Simulation summary

| Compound | Symmetry | System | Functional | Remark | Solution energy (without zero-point energy) [eV] | Solution energy (with zero-point energy from r2SCAN) [eV] |
|---|---|---|---|---|---|---|
| molybdenum mononitride | Pnma | He trapped at a vacancy of N, He coordinated by 4 Mo and 3 N, vacancy formation energy included, He referenced to He gas and removed N to elemental N | RPBE on rescaled r2SCAN geometries | not checked against measurements; the defect's cell may have distorted, which slightly raises its energy | 5.13 | 5.23 |